{"compound": "zirconium titanium tin sulfide ZrTi₂Sn₂S₁₀", "space_group": "P3m1", "method": "HSEsol+SOC", "calculated largest energy gap near the Fermi level [eV]": 1.157, "calculated gap between the highest occupied and lowest unoccupied levels [eV]": 1.157}
{"compound": "In5Al", "space_group": "Fmmm", "system": "neutral Al-on-In antisite (10-fold site), 24-atom cell, In-rich", "method": "BEEF-vdW", "remark": "doubtful: it includes the strain energy of another functional's geometry", "defect formation energy [eV]": -0.6}
{"compound": "K₂TiO₃ (potassium metatitanate)", "space_group": "Cmcm", "system": "Sr_{K}, substitution level 1/12", "method": "DFT (r2SCAN)", "calculated largest energy gap near the Fermi level [eV]": 3.695, "calculated gap between the highest occupied and lowest unoccupied levels [eV]": 0.270}
{"compound": "NbMoCo8Al2", "space_group": "P3m1", "system": "neutral Co vacancy (site 1 of 4), 36-atom cell", "method": "v2-sregTM", "electronic density of states near the Fermi level (within about 0.4 eV) [states/eV per atom]": 1.128, "spin polarization P close to the Fermi level [%]": -36.00, "net spin magnetic moment per cell [μ_B]": 33.39, "largest single-site spin moment (m_max) [μ_B]": 1.578}
{"compound": "CoAu₂AgIn intermetallic", "space_group": "P3m1", "system": "(112̄0)-oriented surface, 4.3 Å thick", "method": "HISS", "remark": "doubtful: the cells may differ in a second way, such as a distortion that only some of them made, so their differences needn't come from the stated change", "work function Φ [eV]": 4.2}
{"compound": "Pd₅Cu₃ intermetallic", "space_group": "Cmmm", "system": "Au_{Cu} (next to 2 Cu and 10 Pd), substitution level 1/12", "method": "hybrid DFT (HSE06)", "ΔE_sub [eV]": 0.1}
{"compound": "As₃P₂SbSc₃Y₃", "space_group": "Cm", "method": "hybrid DFT (HSE06)", "calculated band gap E_g [eV]": 0.0}
{"compound": "SbSiV", "space_group": "P4/nmm", "system": "(100)-oriented surface, 7.0 Å thick", "method": "DFT (PBEsol)", "net magnetization [μB/atom]": 0.2}
{"compound": "magnesium cadmium silicide MgCd₇Si₄", "space_group": "P4̄3m", "method": "DFT (PBEsol)", "formation enthalpy [eV atom⁻¹]": 0.2}
{"compound": "TiTa₂W₂Mo₄ intermetallic", "space_group": "C2/m", "system": "(100)-oriented surface, 12.8 Å thick", "method": "HISS", "remark": "doubtful: it includes the strain energy of another functional's geometry", "surface energy per unit area [J/m2]": 3.6}
{"compound": "O₆Si₂V", "space_group": "C2/c", "method": "DFT (r2SCAN)", "largest single-site spin moment (m_max) [μ_B]": 0.841}
{"compound": "kyanite (Al₂O₅Si)", "space_group": "P1̄", "method": "vdW-DF2", "remark": "doubtful: it includes the strain energy of another functional's geometry", "formation enthalpy [eV atom⁻¹]": -3.2, "lab value": "formation enthalpy -2594 kJ/mol (kyanite, 298 K)"}
{"compound": "cesium thorium iodide Cs₂ThI₆", "system": "(111) film, film thickness ~14 Å, plane indexed on the ordered lattice, Cl replacing the outermost I atoms", "method": "HSE12", "calculated band gap E_g [eV]": 4.8}
{"compound": "cerium osmium silicide CeOsSi₃", "space_group": "I4mm", "method": "PET-OMat-S (machine-learned potential)", "volume [Å³ per atom]": 18}
{"compound": "yttrium bismuth telluride Y₄BiTe₃", "space_group": "I4/mmm", "system": "Va_{Y}⁰ (next to 1 Bi and 5 Te), 40-atom host supercell", "method": "r²SCAN+SOC", "electronic density of states near the Fermi level (within about 0.4 eV) [states/eV per atom]": 0.465}
{"compound": "AuSnSb", "space_group": "P213", "system": "Ge substituting for Sb, 1 in 8", "method": "DFT-LDA", "electronic density of states near the Fermi level (within about 0.4 eV) [states/eV per atom]": 0.434}